DFT results

Task: estimate the DFT (PBE) result for a neutral vacant In site (site 4 of 4) in monoclinic ordered In0.8Ga0.2P (Cm) (30-site supercell) (remark: doubtful).
Answer: total spin moment per cell 0.999 μ_B

Q: What does RPBE give for a neutral Ga vacancy in AlGa2As3 (I-4m2) (54-atom cell) (remark: doubtful: the moment doesn't fit the electron count, so bands are partly filled on this k-mesh)?
A: The total spin moment per cell is 1.25 μ_B and the maximum atom-resolved spin moment is 0.240 μ_B.

Q: What does r2SCAN+D3(BJ) give for Hg at the Ga position in trigonal GaCu2ScO4 (P-3m1) (1-in-4 replacement)?
A: The total spin moment per cell is 1 μ_B and the maximum atom-resolved spin moment is 0.091 μ_B.

Task: estimate the DFT (PBEsol) result for Ag at the Zn position (site 4 of 4) in trigonal Zn2MgO3 (P3m1) (1-in-12 replacement) (remark: doubtful).
Answer: total spin moment per cell 0.084 μ_B and maximum atom-resolved spin moment 0.023 μ_B

Task: estimate the optB88-vdW result for Zn at the Cr position in rhombohedral CrF3 (R-3c) (25% Zn doping).
Answer: total spin moment per cell 8 μ_B and maximum atom-resolved spin moment 2.551 μ_B

Q: What does DFT (LDA) give for a neutral vacant Zn site in calcite-type ZnCO3 (40-site supercell) (remark: doubtful: the moment doesn't fit the electron count, so bands are partly filled on this k-mesh)?
A: The total spin moment per cell is 1.809 μ_B and the maximum atom-resolved spin moment is 0.122 μ_B.

Q: What does DFT (PBEsol) give for vanadium at the Ti position (site 1 of 3) in trigonal TiSiC2 (P3m1) (1-in-9 replacement)?
A: The total spin moment per cell is 1 μ_B and the maximum atom-resolved spin moment is 0.112 μ_B.

Task: estimate the DFT (PBEsol) result for neutral antisite Co on the Ta sublattice in L12 Co3Ta (32-site supercell).
Answer: total spin moment per cell 17.32 μ_B and maximum atom-resolved spin moment 1.889 μ_B

Q: What does PBE+U give for P at the O position in rutile (TiO2) (1-in-16 replacement) (remark: doubtful)?
A: The total spin moment per cell is 1 μ_B.

Q: What does DFT (PBEsol) give for a neutral vacant Na site in triclinic MnNaO2 (P-1) (24-site supercell)?
A: The total spin moment per cell is 1 μ_B and the maximum atom-resolved spin moment is 3.503 μ_B.

Q: What does DFT (r2SCAN) give for Bi at the Si position in sinoite (Si2N2O) (25% Bi doping)?
A: The total spin moment per cell is 1 μ_B and the maximum atom-resolved spin moment is 0.244 μ_B.

Task: estimate the hybrid DFT (HSE06) result for Bi at the Te position in a sheet of GaTe (1-in-18 replacement) (remark: doubtful).
Answer: total spin moment per cell 1 μ_B

Q: What does PBE0 give for Ge at the In position in trigonal InSb (P3m1) (1-in-18 replacement)?
A: The total spin moment per cell is 1 μ_B and the maximum atom-resolved spin moment is 0.036 μ_B.

Task: estimate the optB88-vdW result for Sb at the Se position (site 1 of 4) in monoclinic MoWS2Se2 (Pm) (1-in-8 replacement) (remark: doubtful).
Answer: total spin moment per cell 0.009 μ_B and maximum atom-resolved spin moment 0.002 μ_B

Q: What does DFT (PBE) give for As at the C position (next to 1 Si) in trigonal HfSiC2 (P3m1) (1-in-16 replacement)?
A: The total spin moment per cell is 0.998 μ_B and the maximum atom-resolved spin moment is 0.128 μ_B.

Q: What does DFT (LDA) give for Cl substituting for Se (site 5 of 7) in Sn4SSe7 (P3m1) (1 in 21) (remark: doubtful)?
A: The total spin moment per cell is 0.000 μ_B and the maximum atom-resolved spin moment is 0.000 μ_B.

Task: estimate the vdW-DF-cx result for a neutral F vacancy in ScF3 (Pm-3m) (32-atom cell).
Answer: total spin moment per cell 1 μ_B and maximum atom-resolved spin moment 0.359 μ_B

Task: estimate the PBE+U result for neutral antisite Hg on the Mn sublattice in cubic MnHgO3 (Pm-3m) (40-site supercell).
Answer: total spin moment per cell 22.55 μ_B and maximum atom-resolved spin moment 2.939 μ_B

Q: What does RPBE give for C at the N position (4-fold site) in monoclinic BaSiN2 (P21/c) (1-in-16 replacement)?
A: The total spin moment per cell is 1 μ_B and the maximum atom-resolved spin moment is 0.484 μ_B.

Task: estimate the DFT (LDA) result for Cd at the Al position in 2H delafossite AlAgO2 (1-in-8 replacement).
Answer: total spin moment per cell 0.997 μ_B and maximum atom-resolved spin moment 0.121 μ_B

Q: What does RPBE give for a neutral vacant Hf site in a sheet of HfS2 (36-site supercell) (remark: doubtful: the moment doesn't fit the electron count, so bands are partly filled on this k-mesh)?
A: The total spin moment per cell is 2.999 μ_B and the maximum atom-resolved spin moment is 0.249 μ_B.

Q: What does DFT (PBEsol) give for a neutral Sc vacancy in YScInN3 (I4mm) (30-atom cell) (remark: doubtful: the moment doesn't fit the electron count, so bands are partly filled on this k-mesh)?
A: The total spin moment per cell is 1.841 μ_B and the maximum atom-resolved spin moment is 0.224 μ_B.

Task: estimate the LAK result for N at the O position (site 3 of 6) in trigonal Zn3CdMg2O6 (P3m1) (1-in-18 replacement).
Answer: total spin moment per cell 1 μ_B and maximum atom-resolved spin moment 0.539 μ_B

Task: estimate the DFT (PBE) result for neutral antisite Li on the Mn sublattice in rhombohedral Mn3MgLi2O8 (R-3m) (28-site supercell).
Answer: total spin moment per cell 12 μ_B and maximum atom-resolved spin moment 2.438 μ_B

Task: estimate the vdW-DF-C09 result for a neutral vacant C site (site 5 of 6) in monoclinic SnSi5C6 (Cm) (24-site supercell) (remark: doubtful).
Answer: total spin moment per cell 0.128 μ_B and maximum atom-resolved spin moment 0.048 μ_B

Task: estimate the r2SCAN+rVV10 result for a neutral Al vacancy (site 4 of 4) in Al4P3Sb (R3m) (32-atom cell) (remark: doubtful: the moment doesn't fit the electron count, so bands are partly filled on this k-mesh).
Answer: total spin moment per cell 1.222 μ_B and maximum atom-resolved spin moment 0.273 μ_B

Task: estimate the BLYP+U result for Sn at the Sb position in rhombohedral CuK5Sb2 (R-3m) (biaxially strained by +1.2% in the ordered crystal's own (0001) plane, 1 out of 8).
Answer: total spin moment per cell 1 μ_B and maximum atom-resolved spin moment 0.291 μ_B

Q: What does r2SCAN+rVV10 give for neutral F in an interstitial position in zinc-blende Si0.5Ge0.5 (32-site supercell) (remark: doubtful)?
A: The total spin moment per cell is 0.185 μ_B and the maximum atom-resolved spin moment is 0.009 μ_B.

Task: estimate the DFT (r2SCAN) result for neutral antisite Ga on the P sublattice (site 5 of 5) in orthorhombic Al2Ga4P5As (Pmm2) (48-site supercell) (remark: doubtful: the moment doesn't fit the electron count, so bands are partly filled on this k-mesh).
Answer: total spin moment per cell 1.288 μ_B and maximum atom-resolved spin moment 0.144 μ_B

Task: estimate the DFT (PBE) result for Pd at the Cu position (6-fold site) in triclinic Cu2AgNaBa2O4 (P-1) (1-in-6 replacement).
Answer: total spin moment per cell 1 μ_B and maximum atom-resolved spin moment 0.447 μ_B

Task: estimate the DFT (PBEsol) result for Rb substituting for Ba in Ba2ZnTeO6 (I4/mmm) (1 in 6) (remark: doubtful).
Answer: total spin moment per cell 0.308 μ_B and maximum atom-resolved spin moment 0.022 μ_B

Q: What does DFT (PBEsol) give for Cl substituting for O in Cr2O3 (R-3c) (1 in 24) (remark: doubtful)?
A: The total spin moment per cell is 0.007 μ_B and the maximum atom-resolved spin moment is 2.167 μ_B.